Computed values

bromine-modified reconstructed m-HfO2(001), with O replaced by 2 Br (0.9 per 100 Å²), recoil ejection of Br from the surface, single recoil event of 6.005 eV, outermost Br knocked outward at 0° to the surface normal, 1 Br-Hf bond to the substrate, 1.06 nm² supercell at 0 K
functional: r2SCAN molecular dynamics
remark: the fragment may still share charge with the slab where its flight was stopped
kinetic energy of the Br along the normal (at 14.9 fs): 5.31 eV
kinetic energy of the Br along the normal (at 30.66 fs): 4.21 eV
kinetic energy of the Br along the normal (at 45.26 fs): 3.38 eV
kinetic energy of the Br along the normal (at 63.26 fs): 2.61 eV
kinetic energy of the Br along the normal (at 84.26 fs): 1.99 eV
kinetic energy of the Br along the normal (at 111.26 fs): 1.49 eV